LDA run on orthorhombic Co5 Pt6 [Immm] finished: computed electronic band gap = 0.0 eV
PBEsol+D3 run on Cd6SSe4Te [P3m1] (remark: doubtful: it includes the strain energy of another functional's geometry) finished: enthalpy of formation = -0.5 eV/atom
rev-vdW-DF2 run on monoclinic Mo1 Se3 Te1 V1 [Cm] finished: V/N = 21 Å³ per atom
PBEsol run on AuCuSb [F-43m] finished: average DOS within approximately ±0.2 eV of the Fermi level = 0.331 states/eV per atom, average Fermi velocity = 9.560 10⁵ m/s
r2SCAN0 run on tetragonal CuInTe₂ (copper indium telluride) [I4̄2d] finished: computed Eg^dir = 1.845 eV; vs experiment: band gap 0.96 eV
TPSS run on full-Heusler MnIr₂Si finished: V/N = 13 Å³ per atom
PET-OMAD-S (machine-learned potential) run on tetragonal Al1 Nb2 Rh2 Sb1 [I4̄2d] (remark: without LO-TO splitting) finished: highest Γ-point phonon frequency = 326 cm⁻¹
MACE-MPA-0 (machine-learned potential) run on Zr4AsSe5 [C2/m] finished: bulk modulus B0 = 51 GPa